r2SCAN+rVV10 run on Ta3Mo2 (space group I4/mmm), Pb substituting for Mo, 1 in 10 finished: substitution energy = 1.49 eV
r2SCAN meta-GGA run on β-tungsten, Ni_W (12-fold site), 1 in 32 finished: substitution energy = 0.52 eV
SG4 run on La5ZnPb3 (space group P6_3/mcm), neutral Pb_Zn, 36-atom cell finished: density of electronic states g(E) within roughly 0.4 eV on either side of the Fermi level = 1.094 states/eV per atom
DFT (PBEsol) run on LaPtSbO6 (space group P312), neutral V_Sb, 54-atom cell finished: net spin magnetisation per cell = 0.904 Bohr magnetons, largest local magnetic moment (spin contribution) = 0.071 Bohr magnetons
MACE-MPA-0 (machine-learned potential) run on Zr2ZnGa3 (space group R-3m), neutral Zr vacancy, 24-atom cell, from the pure elements finished: defect formation enthalpy ΔH_f = 2.14 eV
r2SCAN meta-GGA run on Ti (space group Fm-3m), Mn substituting for Ti, 1 in 27 finished: substitution energy = -0.01 eV
DFT (PBEsol) run on CaGa2As2O7 (space group R32), N_O (2-fold site), 1 in 21 finished: computed energy gap between occupied and unoccupied states = 0.571 eV
HSE06 hybrid DFT run on Pd5AgZn4 (110) surface (space group P4/mmm), 8.2 Å film (remark: doubtful) finished: density of electronic states g(E) within roughly 0.2 eV on either side of the Fermi level = 0.230 states/eV per atom
vdW-DF-cx run on Ir4Cu (space group I4/m) finished: density of electronic states g(E) within roughly 0.4 eV on either side of the Fermi level = 0.942 states/eV per atom
HSE06 hybrid DFT run on WIrRh (010) surface (space group P2_1/m), 4.3 Å film (remark: doubtful: it includes the strain energy of another functional's geometry) finished: surface energy = 2.65 J/m^2
r2SCAN+rVV10 run on InGaNAs (space group Cm) (remark: doubtful: it includes the strain energy of another functional's geometry) finished: formation enthalpy = -0.08 eV atom⁻¹
HSE06 hybrid DFT run on Ba5Pt2In (space group Fmmm), Ge substituting for In, 1 in 4 finished: substitution energy = -0.20 eV